{"formula": "amorphous SiO2 surface with 1.4 free OH/nm²", "case": "etch step (*O)SiF3 + HF(g) + NH3(g) → *OH + NH3(g) + SiF4(g) (HF breaking the last Si-O back bond, with NH3 as the proton's relay; once the site has reacted with 2 HF), at the Si that starts bonded to F at 1.56, F at 1.57, F at 1.58 and O at 1.59 Å, whose 1.59 Å bond breaks, 1.45 nm² cell", "xc": "HSE06-D3(BJ)//r2SCAN+rVV10 with a ωB97M-V cluster correction", "remark": "r2SCAN+rVV10 missed its lab check on barriers; a barrierless path may exist; a higher saddle may lie on the way; one patch of a glass that a learned potential made; one site of one small amorphous model; the saddle covers only a later part of the step; the surface is metastable, as it has a lower form", "E_act (measured from the beginning of the reaction pathway) [eV]": 0.47, "transition-state energy relative to the separated reactants [eV]": -1.00, "overall Ea (max. rise from any state to a later one, incl. desorption) [eV]": 1.56}
{"formula": "CuI", "sg": "F-43m, cubic", "case": "in shear on (111) along [-1-12], other stresses relaxed", "xc": "r2SCAN meta-GGA", "lowest phonon frequency at 28% shear strain (small-supercell wavevectors, translational modes excluded, negative if imaginary) [THz]": 0.80}
{"formula": "near-interfacial oxygen vacancy in the HfO2/Ge(001) system", "case": "0.2 Å into the amorphous HfO2 from interface 2, the lower (001) face of Ge against HfO2, at a site bonded to 2 Ge + 1 Hf", "xc": "HISS", "remark": "one site in one model; shallow levels aren't counted; includes a wider rearrangement of the stack", "stable charge state throughout the Ge band gap [e]": 0.00}
{"formula": "second intermediate in the aqueous cleavage of the Si-O bond of SiF3-OSi(OH)3 (a cluster model of SiO2) by water (helped by acetic acid)", "case": "3 further explicit waters, etchant at 1 mol/L, associative path; at this point: adduct", "xc": "B3LYP-D4/C-PCM", "Si–O distance to the leaving group [Å]": 1.723}
{"formula": "nitrogen at a Σ5 (001) twist grain boundary in face-centered cubic iridium", "case": "interstitial, 1.35 solute atoms per nm²", "xc": "LAK + Landauer transport", "remark": "the same calculation in r2SCAN missed its lab check on pure metals' clean boundaries; may not be converged", "added area-specific resistance vs. the undoped boundary [fΩ m²]": -0.005, "Sharvin-corrected specific resistance [fΩ m²]": 0.618, "mean electron reflectance [%]": 55.2, "area-normalized Landauer conductance [×10¹⁵ S/m²]": 0.8927}
{"formula": "CoAl", "sg": "Pm-3m, cubic", "case": "O atoms randomly occupying interstitial sites, 2.8 per 100 lattice sites, begun with parallel moments", "xc": "DFT (PBEsol)", "remark": "the interstitials may not be on their most stable site", "density of states at the Fermi level [states/(eV atom)]": 0.39}
{"formula": "bare Pd(111)", "case": "ordered monolayer of the phosphonic acid C8H19O3P (R-PO(OH)2 → RPO3H* + ½ H2, R = octyl), 3.81 molecules per nm², 1 per cell", "xc": "r2SCAN+rVV10 on rev-vdW-DF2 geometries", "remark": "not checked against measurements; r2SCAN+rVV10's magnetism here may be an artefact", "Φ_bare [eV]": 5.33}
{"formula": "one adsorbed titanium atom at a step with a triangular microfacet (B type) on the (111) surface of rhodium", "xc": "transition-state theory on PBEsol", "remark": "the same calculation in r2SCAN+rVV10 missed its lab check on barriers; only a scale, as the barrier is under 3 kT", "ledge-diffusion hop rate per path along the step bottom at 400 °C [s⁻¹]": 9.4e+10}